Calculated properties

Within r2SCAN, MoW2O6 [P-31m] is found to have a volume of 10.9 Å³/atom.

Nb3As2 [P4/m] was studied in SevenNet-l3i5 (machine-learned potential), where its volume equals 17.7 Å³/atom.

MnGaLi2Se4 [P2/m] (spins antiparallel between neighbouring (001) planes) was studied in N12 (remark: doubtful: it includes the strain energy of another functional's geometry), where its energy relative to the ferromagnetic start equals 27.98 meV per Mn atom.

Within WC, Fe2MnNi [Fm-3m] is found to have a net moment of 2.04 μB/atom.

Pu2C3-type Y2C3 was studied in PBEsol, where its volume equals 13.5 Å³/atom.

Within LDA, Ni4Ru5Nb3 [Pmmm] is found to have a calculated band gap of 0.00 eV.

Sc2MoS [R-3m] was studied in LDA, where its energy of formation equals -0.74 eV/atom.

Within vdW-DF2, C10H4Cl2N4S4 [P21/c] (remark: doubtful) is found to have a hole mass (harmonic mean over directions) of 1.331 m_e.

Al2Co2Ti [R3m] was studied in PET-OMat-S (machine-learned potential), where its elastic constant C11 equals 188.2 GPa, its elastic constant C12 equals 68.34 GPa, its elastic constant C13 equals 92.01 GPa, its elastic constant C33 equals 250.0 GPa and its elastic constant C44 equals 31.10 GPa.

Within r2SCAN, CdSe2 [Fm-3m] is found to have a density of states within about 0.2 eV of the Fermi level of 0.724 states/eV per atom and a mean Fermi velocity of 7.381 10⁵ m/s.

Cu2Lu2S5 [P42/m] was studied in PBEsol, where its volume equals 18.8 Å³/atom.

Within HSE06, NbZrN [P4/nmm] is found to have an elastic constant C33 of 426.3 GPa, an elastic constant C44 of 110.8 GPa, a Poisson's ratio (Hill average) of 0.276, a longitudinal speed of sound in a polycrystal of 6.995 km/s, a transverse speed of sound in a polycrystal of 3.893 km/s and an elastic Debye temperature of 531.8 K.

Within HSE06, BSb [P42/mnm] ([110]–[001] shear strain: +3.6%) is found to have a mean electron mass of 0.34 m_e.

Ni2Pd2CoMn [P2/m] (under uniaxial strain of +0.75% in the [010] direction) was studied in HSE06, where its calculated band gap equals 0.00 eV.

Within PBEsol, Al8Rh2Eu2SiGe3 [I4mm] (under 4 GPa) is found to have a volume of 17.4 Å³/atom.

SnGa2Rh2 [P-3m1] was studied in rev-vdW-DF2, where its density of states within about 0.2 eV of the Fermi level equals 0.576 states/eV per atom.